DFT results

DFT-HSE06 predicts that the point defect Fe_{Al} in alpha-Al2O3 (charge +1, spin 1, about C1 symmetry, nucleus: O with 1 Fe at 1.87 Å and 3 Al at 1.88 to 2.03 Å, 1.87 Å from the atom with the most spin, the higher in isotropic coupling's size of 2 such) has a principal ¹⁷O hyperfine value (smallest in size) of 0.25 MHz, a principal ¹⁷O hyperfine value (middle in size) of 8.16 MHz, a principal ¹⁷O hyperfine value (largest in size) of -12.0 MHz and a core-polarization part of the isotropic ¹⁷O hyperfine coupling of -0.20 MHz.

PBE0-D3(BJ) on r2SCAN+rVV10 geometries predicts that the reaction Zr-O + H2O → Zr-OH + H-O of one molecule with one Zr-O bond in glassy ZrO2 (for one representative 2.05 Å Zr–O bond, attacked Zr coordinated by 7 O, leaving O by 3 Zr, at 98° and 140° to the breaking bond) (remark: not checked against measurements; a learned potential made the glass; other bonds change too; the search is unsure in glasses with a metal) has an energy of the molecule beside the bond before it reacts (relative to the free gas and the empty glass) of 1.51 eV.

DFT-r2SCAN gives the H_{i}–Mg_{Hf} center in monoclinic HfO2 (charge state -1) a Bader charge of Hf (one atom 2.9 Å from the defect's centre) of 2.64 e, a Bader charge of O (one atom 3.0 Å from the defect's centre) of -1.37 e, a Bader charge of Hf (one atom 3.1 Å from the defect's centre) of 2.65 e, a Bader charge of O (one atom 3.2 Å from the defect's centre, the lower in value of 2 sorts there) of -1.36 e, a Bader charge of O (one atom 3.2 Å from the defect's centre, the higher in value of 2 sorts there) of -1.30 e and a Bader charge of O (one atom 3.3 Å from the defect's centre) of -1.29 e.

CCSD(T)//ωB97X-D3(BJ) predicts that gaseous InMe(NHMe) (name: methyl(methylamido)indium) (remark: not checked against measurements) has a vertical ionization energy of 7.24 eV, an adiabatic ionization energy of 6.18 eV, a vertical electron affinity of 1.13 eV, an adiabatic electron affinity of 1.58 eV and an anion vertical detachment energy of 1.81 eV.

rev-vdW-DF2 predicts that the reaction Ru(PF3)5(g) + 3 CH3CH2I(g) + 15 H2(g) → Ru(s) + 3 C2H4(g) + 5 PH3(g) + 15 HF(g) + 3 HI(g) (remark: this method missed its lab check, putting depositions too far uphill) has an electronic reaction energy of 12.68 eV, a reaction free energy with each gas at 1 bar (200 °C) of 6.75 eV, a reaction free energy with each gas at 1 bar (300 °C) of 5.42 eV and a reaction free energy with each gas at 1 bar (400 °C) of 4.13 eV.

rev-vdW-DF2 gives Si-terminated hexagonal MoSi2(10-11) with adsorbed MoO2Cl2 a zero-point energy change on adsorption of 0.02 eV, a net Bader charge on the adsorbate of -2.32 e, a work function change on adsorption (one adsorbate per 1.07 nm²) of 0.06 eV and a highest harmonic wavenumber of the adsorbate of 615 cm-1.

a collision-limit estimate on ωB97M-V//PBE0-D3(BJ) gives the gas-phase reaction W(CF3)F5 → WF5 + CF3 (remark: not checked against measurements) a log10 of an upper bound on the high-pressure rate constant in s⁻¹ (200 °C) of 2.2, a log10 of an upper bound on the high-pressure rate constant in s⁻¹ (300 °C) of 5.3 and a log10 of an upper bound on the high-pressure rate constant in s⁻¹ (400 °C) of 7.4.

r2SCAN+rVV10 gives a C atom (in C12H31AlN3; bonded to 2 H, N and C; C-N 1.45 Å, C-C 1.53 Å; one of 4 alike) of reacted Al(NEt2)3 (turned into C12H31AlN3 (with H from the slab, on O)) on OH-terminated α-cristobalite SiO2(101) bearing 4.9 single Si–OH groups per square nanometer (coverage 0.61 × 10¹⁴ cm⁻²) (remark: other products may be lower) a bond length C-H of 1.10 Å and a height above the adsorbate-free surface's top heavy atom of 3.7 Å.